Computed values

formula; symmetry; theory; result; measured
tetragonal Rh2SrBaGe2; P4mm; r2SCAN+rVV10; "barium 5d density of states at the Fermi energy per eV per barium atom 0.76; strontium 4d density of states at the Fermi energy per eV per strontium atom 0.56; rhodium 4d density of states at the Fermi energy per eV per rhodium atom 0.29; germanium 4s density of states at the Fermi energy per eV per germanium atom 0.056; germanium 4p density of states at the Fermi energy per eV per germanium atom 0.26"; -
triclinic Er(IO3)3·2H2O; P-1; r2SCAN+rVV10; "valence band DOS mass 7.9 m_e; VB effective density of states at 300 K 5.6e+20 per cm³; E(VB) − E(VB−1) 0.00 eV"; -
cubic WV3; Fm-3m; r²SCAN; "modulus of elasticity in shear 57.3 GPa; Young's modulus E 156 GPa; Poisson ratio (ν) 0.36; crystal density 9.98 g/cm³; bulk modulus B 189 GPa; universal anisotropy factor AU 0.49"; -
orthorhombic C8H13NO5S; Cmc2_1; r2SCAN+rVV10; "Bader partial charge averaged over C sites 0.57 e; Bader partial charge averaged over H sites 0.10 e; Bader partial charge averaged over O sites -1.22 e; Bader partial charge averaged over N sites -1.09 e; Bader partial charge averaged over S sites 1.33 e"; -
Ta3NbV4O20; Pm; r²SCAN; me* 0.79 m_e; -
tetragonal Zn2RuMn; I4/mmm; r²SCAN; "per-atom electron population of the occupied Mn(3d) states 5.7; DOS-weighted average of E − EF over occupied Mn 3d states -2.91 eV; per-atom electron population of the occupied Ru(4d) states 7.9; DOS-weighted average of E − EF over occupied Ru 4d states -2.10 eV; per-atom electron population of the occupied Zn(3d) states 10; DOS-weighted average of E − EF over occupied Zn 3d states -7.36 eV"; -
monoclinic PbNa2KF8; P2/m; r²SCAN; "distance to the convex hull 22 meV atom⁻¹; energy of cohesion 3.50 eV per atom; crystal density 3.81 g/cm³; formation energy with SOC -2.405 eV per atom"; -
NiAl; P213; r²SCAN; E_f -0.64 eV per atom; NiAl (Pm-3m): formation enthalpy = -118 kJ/mol
hexagonal TaHgSe2; P-6m2; r2SCAN+rVV10; "Ta-site μ_spin magnitude (incl. SOC) 0.28 Bohr magnetons; total spin moment (SOC included) 0.61 μB per formula unit"; -
Y2AcS4; Cmcm; r²SCAN; "CIE 1976 lightness 39; a* coordinate in CIELAB color space -1; colour coordinate b* -11; C* (CIELAB color) 11"; -
tetragonal Na3BaO8; I4/mmm; r²SCAN; "average Bader volume per Na atom 8.4 Å^3; average Bader volume per Ba atom 24.1 Å^3; average Bader volume per O atom 14.9 Å^3"; -
orthorhombic Al2ZnAg3; Pmmn; r²SCAN; volume per atom 16.1 Å³ per atom; -